| formula | space group | functional | smallest eigenvalue of the plasma frequency tensor [eV] | α$_{sol}$ (flat surface) [%] | localized surface plasmon resonance quality factor −ε$_{1}$/ε$_{2}$ at 633 nm | R(633 nm) [%] | reflectance contrast between polarisations at 633 nm [points] |
|---|---|---|---|---|---|---|---|
| AgO | Cccm | r²SCAN+rVV10 | 2.48 | 53 | 0.00 | 12 | 19 |